optB88-vdW run on orthorhombic PdS2 (Pbca, no. 61), sheet, 4 layers finished: electron affinity χ = 4.92 eV
DFT (PBE) run on Ba2LaCu2TaO8 (P4/mmm, no. 123), neutral vacant barium site, 28-atom cell, from the pure elements (remark: doubtful: it includes the strain energy of another functional's geometry) finished: defect formation energy = 7.67 eV